In2GaAlP4 (#6), arsenic replacing phosphorus (AsP) (site 3 of 8), 1 in 16
functional: HSE06
computed maximum gap around the Fermi energy: 2.019 eV
computed energy gap between occupied and unoccupied states: 2.019 eV
expt.: undoped Al0.25Ga0.25In0.5P (alloy, F-43m): band gap 2.25 eV (disordered alloy, at direct-indirect crossover composition)

V3RuTe6 (R-3)
functional: HSE06
remark: not the ground state; doubtful: the cell and its end members may not have kept one structure
energy of mixing ΔE_mix (reference states: Ru2Te3 and V2Te3, both in space group R-3): 20.04 meV atom⁻¹

(100)-oriented MgLa2N2 surface (#139), 9.3 Å film
functional: HISS+SOC
computed energy band gap: 0.00 eV

Mo2Cr3Fe (#166)
functional: LDA
average DOS within approximately ±0.4 eV of the Fermi level: 1.385 states/eV per atom

(11-20)-oriented Al4N2PAs surface (#156), 3.5 Å film
functional: HSE06
valence band maximum below the vacuum level: 6.20 eV

Y4Al2O (#139)
functional: GGA-PBEsol
remark: without LO-TO splitting
top zone-centre optical mode: 457 cm⁻¹

TiVSn (I4/mmm)
functional: GGA-PBEsol
heat of formation: -0.22 eV per atom

Ca5Ir3O12 (#189), selenium replacing oxygen (SeO) (4-fold site), 1 in 24
functional: rev-vdW-DF2
average DOS within approximately ±0.4 eV of the Fermi level: 0.574 states/eV per atom

(11-20)-oriented ZnInF6 surface (#148), 5.3 Å film
functional: GGA-PBEsol
work function: 9.80 eV

TiSnTaS6 (#8), neutral interstitial tin (Sn_i), 27-atom cell, from the pure elements
functional: HSE06+D3(BJ)
remark: doubtful: it includes the strain energy of another functional's geometry
formation energy: 0.72 eV

(010)-oriented Y4SnTe4 surface (#12), 6.4 Å film
functional: r²SCAN+SOC
computed energy band gap: 0.00 eV

(100)-oriented rutile vanadium dioxide surface, 11.3 Å film
functional: r²SCAN
average DOS within approximately ±0.2 eV of the Fermi level: 0.341 states/eV per atom
DOS spin polarization near EF: 100 %
largest local spin magnetic moment μ_spin: 1.384 μ_B

AuAg4 (I4/mmm)
functional: GGA-PBEsol
computed energy band gap: 0.00 eV

In2GaAlTe4 (I-42m), (100) surface, 4.1 Å film
functional: HSE06
computed direct gap Eg,dir: 1.050 eV

NbCo4Al (F-43m), Ta substituting for Nb, 1 in 4
functional: SOGGA
average DOS within approximately ±0.4 eV of the Fermi level: 1.245 states/eV per atom
DOS spin polarization near EF: -4.30 %
total spin magnetic moment of the cell: 1.297 μ_B
largest local spin magnetic moment μ_spin: 0.102 μ_B

Mg3CdHgSeTe4 (#1)
functional: PBEsol+D3
heat of formation: -0.61 eV per atom

AgCd2AlTe4 (#121), bismuth replacing tellurium (BiTe), 1 in 16
functional: r²SCAN
cell length a: 6.472 Å
unit cell dimension c: 12.65 Å
⟨dNN⟩ (dopant site, 4-fold coordination): 2.828 Å
change in cell volume per atom: 0.500 %

Ti4Pd3Pt (Fmm2)
functional: r²SCAN
heat of formation: -0.68 eV per atom

MgPd6Ga8 (#148)
functional: SevenNet-l3i5 (machine-learned potential)
heat of formation: -0.57 eV per atom

ZrFe2OsB2 (Cmmm)
functional: r²SCAN
average DOS within approximately ±0.4 eV of the Fermi level: 0.594 states/eV per atom
DOS spin polarization near EF: -31.88 %
largest local spin magnetic moment μ_spin: 2.003 μ_B

Mg3Y2Cu (#166), scandium replacing yttrium (ScY), 1 in 8
functional: HSE06
ΔE_sub: 0.29 eV

VCr2Mn3 (P4/mmm)
functional: r²SCAN
remark: doubtful: the cells may be in different spin or electronic states, so their differences needn't come from the stated change
V/N: 11.1 Å³ per atom

(110)-oriented RuIr4Co3 surface (#123), 3.7 Å film
functional: r²SCAN
work function: 5.07 eV

BaLaNO (R3m)
functional: HSE06
computed maximum gap around the Fermi energy: 1.903 eV
computed energy gap between occupied and unoccupied states: 1.903 eV

(110)-oriented HfNbIn surface (#107), 22.6 Å film
functional: r²SCAN+D3(BJ)
average DOS within approximately ±0.2 eV of the Fermi level: 1.157 states/eV per atom

HgZn7SeTe7 (#6), neutral selenium-on-tellurium antisite defect (SeTe) (site 7 of 7), 32-atom cell, from the pure elements
functional: PET-OMat-S (machine-learned potential)
formation energy: -0.23 eV

ScCoBN (#129), bismuth replacing scandium (BiSc), 1 in 8
functional: MACE-MPA-0 (machine-learned potential)
ΔE_sub: 6.36 eV

(11-20)-oriented TaNbC2 surface (#160), 6.2 Å film
functional: r²SCAN+SOC
remark: doubtful: it includes the strain energy of another functional's geometry
specific surface energy: 3.38 J/m2

NbMoAl6 (#12)
functional: HSE06
average DOS within approximately ±0.4 eV of the Fermi level: 0.145 states/eV per atom
DOS spin polarization near EF: 13.39 %
largest local spin magnetic moment μ_spin: 0.591 μ_B

(11-20)-oriented Hf4InC2As surface (#187), 5.0 Å film
functional: GGA-PBEsol
specific surface energy: 2.35 J/m2

HgP2 (#164), neutral phosphorus vacancy defect (VP), 27-atom cell, P-rich
functional: r²SCAN+D3(BJ)
formation energy: 1.86 eV

Ti3Fe2In (#123)
functional: SevenNet-0 (machine-learned potential)
V/N: 15.3 Å³ per atom